Simulation summary

1. GaAlN<sub>2</sub> (#122): GW (G₀W₀@r2SCAN) calculated direct gap E<sub>g</sub>^dir 4.72 eV, quasi-particle pole strength at the valence band top 0.79, CBM quasiparticle weight Z 0.83, calculated band gap including spin-orbit coupling 4.72 eV, calculated minimum vertical band gap in the presence of SOC 4.72 eV
2. KPuSe<sub>4</sub> (#125): r2SCAN+rVV10 effective hole mass parallel to the ab plane 5.3 m0